First-principles data

- orthorhombic Ga2InPd3Rh3Zn3 (space group Cmm2, No. 35): PBEsol formation energy -0.55 eV/atom